Computed values

H/Si(001)-(2×1) (fully covered apart from the reacting sites), band of the Ge-H stretch of GeH bonded to Ge and two Si (one mode per cell) at the reacting site before the step Br* + H* → HBr(g) (at the two atoms of one dimer (Ge-Br and Ge-H)), cell area 2.4 nm² | PBEsol | average length of the stretching bonds: 1.544 angstrom
clean Rh(111), band of the C-C stretch of CH bonded to two C and Rh (mixed with the bend of CH bonded to two C and Rh; skeletal bend at CH bonded to two C and Rh; the 3rd highest in wavenumber of 3 such; one mode per cell) at the reacting site after the step RuCp2 → Ru(C5H5)* + C5H5*, cell area 1.0 nm² | r2SCAN+rVV10 (remark: the product may have lower forms) | average length of the stretching bonds: 1.474 angstrom | longitudinal Cartesian force constant between the bonded atoms: 20.8 eV/Å² | contribution of the assigned motion to the band: 40 %
clean Al(111), band of the Al-N stretch of N bonded to Al and two C (mixed with the symmetric N-C stretch of CH3 bonded to N; one mode per cell) at the reacting site after the step SiMe3(NMe2) → SiMe3* + NMe2*, cell area 1.1 nm² | rev-vdW-DF2 (remark: the product may have lower forms) | average length of the stretching bonds: 1.849 angstrom
α-cristobalite SiO2(101) with 4.9 single silanols per nm², band of the O-H stretch of weakly hydrogen-bonded OH bonded to Ga and Si (one mode per cell) at the reacting site after the step O-SiMe3* + GaMe3 → O-GaMe2* + SiMe4 (earlier: SiMe3(NMe2) binds at O-H and loses NMe2 as HNMe2), 1.6 nm² cell | r2SCAN+rVV10 (remark: the product may have lower forms) | average length of the stretching bonds: 0.974 angstrom | longitudinal Cartesian force constant between the bonded atoms: 44.6 eV/Å² | hydrogen-bonding distance r(H···O): 2.23 angstrom
clean Ru(0001), band of the Ru-C stretch of CH bonded to two C and Ru (one mode per cell) at the reacting site after the step RuCp2 → C10H9Ru* + H* (RuCp2 dissociates at a C-H bond of a ring), cell area 1.0 nm² | PBEsol (remark: the product may have lower forms) | average length of the stretching bonds: 2.171 angstrom
α-Al2O3(0001) (hydroxylated, bridging OH: 15.3 nm⁻²), band of the symmetric Si-C stretch of CH3 bonded to Si (one mode per cell) at the reacting site before the step O-SiMe3* + AlMe3 → O-AlMe2* + SiMe4 (earlier: SiMe3(NMe2) binds at O-H and loses NMe2 as HNMe2), cell area 1.4 nm² | PBEsol | average length of the stretching bonds: 1.887 angstrom
β-Si3N4(0001) with 6.0 NH2 and 6.0 NH per nm², band of the antisymmetric N-H stretch of NH2 bonded to Si (one mode per cell) at the reacting site after the step N-H* + Hf(NEtMe)4 → N-Hf(NEtMe)3* + HNEtMe, 1.5 nm² cell | r2SCAN+rVV10 (remark: the product may have lower forms) | average length of the stretching bonds: 1.013 angstrom | longitudinal Cartesian force constant between the bonded atoms: 41.2 eV/Å²
clean Ir(111), band of the C-C stretch of CH bonded to two C and Ir (mixed with the bend of CH bonded to two C and Ir; the 2nd highest in wavenumber of 3 such; one mode per cell) at the reacting site after the step RuCp2 → Ru(C5H5)* + C5H5*, cell area 1.0 nm² | PBEsol (remark: the product may have lower forms) | average length of the stretching bonds: 1.481 angstrom